formula	space group	method	phonon energy at which the cumulative resistivity at 77 K reaches 50% of its total [meV]
Ni3Mg2Si	R-3m	DFT-r2SCAN	20